First-principles data

r²SCAN+rVV10 gives a substrate-free HfO$_{2}$ film with a thickness of 8 cation layers, cut parallel to the (011) plane of the polar Pca21 crystal (polar axis c, with 3 NH3 taken up on each face per 37 Å² cell) (remark: not checked against measurements) a relative energy of the parent bulk polymorph, referenced to bulk monoclinic P21/c of 44.8 meV per cation.
PBEsol on r²SCAN+rVV10 geometries predicts that a cubic ZrO$_{2}$ (111) slab model (space group P$\bar{4}$3m, 5 cation layers, no substrate) (with 2 × (O replaced by 2 F) on each face per 45 Å² cell) (remark: not checked against measurements) has a relative energy of the parent bulk polymorph, referenced to bulk monoclinic P21/c of 100.1 meV per cation.